First-principles data

adsorbate-free Mo(110), surface Mo atom (bonded to 10 Mo, and to O of the adsorbate; 0.1 Å above the adsorbate-free surface's top heavy atom) beside intact adsorbed SiMe3(OH), areal coverage of 0.89 per square nanometer; r2SCAN+rVV10; length of the shortest molybdenum–molybdenum bond 2.73 Å; longest Mo–Mo bond length 3.18 Å; Mo(surface)-O(adsorbate) bond distance 2.23 Å